Compound, Symmetry, Case, Method, Result
monoclinic BaThRbCsS4, "P2/m, No. 10", -, MACE-MPA-0 (machine-learned potential), lowest optical phonon at the zone centre (negative if imaginary) 41.52 cm⁻¹
monoclinic SrOF, "C2/m, No. 12", -, r2SCAN+D3(BJ), lowest optical phonon at the zone centre (negative if imaginary) 90.90 cm⁻¹; mean electronic relative permittivity 2.518; long-wavelength refractive index (mean over directions) 1.587
Pb3SnSSe3, Cm, -, DFT (PBEsol), lowest optical phonon at the zone centre (negative if imaginary) 39.79 cm⁻¹
AlVO4, Cmcm, -, SevenNet-0+D3(BJ) (machine-learned potential), lowest optical phonon at the zone centre (negative if imaginary) 159.4 cm⁻¹
hexagonal MgPd2Cd3 intermetallic, "P6/mmm, No. 191", on the lattice of MgPd2Zn3, HSEsol, lowest optical phonon at the zone centre (negative if imaginary) -106.6 cm⁻¹
rhombohedral lithium hafnium tungsten oxide Li2HfWO6, "R-3, No. 148", -, DFT (PBEsol), lowest optical phonon at the zone centre (negative if imaginary) 111.3 cm⁻¹; mean electronic relative permittivity 5.383; long-wavelength refractive index (mean over directions) 2.320; birefringence (extraordinary less ordinary index) 0.062
rhombohedral HgMg4S2Se3, "R3m, No. 160", +2.4% shear strain between [11-20] and [0001], DFT (PBEsol), lowest optical phonon at the zone centre (negative if imaginary) 21.16 cm⁻¹
K4TeSe, P4/mmm, -, HISS+SOC, lowest optical phonon at the zone centre (negative if imaginary) 67.68 cm⁻¹
monoclinic cadmium mercury sulfide CdHg2S3, "Cc, No. 9", -, PET-OMat-S (machine-learned potential), lowest optical phonon at the zone centre (negative if imaginary) 26.27 cm⁻¹
cubic ScCuCoGa intermetallic, "F-43m, No. 216", on the lattice of ScIrCoGa, DFT (PBEsol), lowest optical phonon at the zone centre (negative if imaginary) 114.1 cm⁻¹
tetragonal Cu3PSe4, "I-42m, No. 121", -, DFT (r2SCAN), lowest optical phonon at the zone centre (negative if imaginary) 54.37 cm⁻¹
Cs2NaMoF6, Fm-3m, -, hybrid DFT (HSE06), lowest optical phonon at the zone centre (negative if imaginary) 71.33 cm⁻¹